Computed values

crystal & space group & case & method & remark & activation energy for V-vacancy-mediated diffusion at equilibrium under V-rich conditions, referenced to the most stable site [eV] & equilibrium activation energy for diffusion by the V vacancy mechanism, relative to its most stable site (N-rich limit) [eV] \\
\hline
VN & P-6m2 & dissolved Ta, rich limits set by the pure elements or spontaneous vacancies, ignoring other compounds & optB86b-vdW on r2SCAN geometries & the same calculation in r2SCAN missed its lab check & 7.25 & 4.51 \\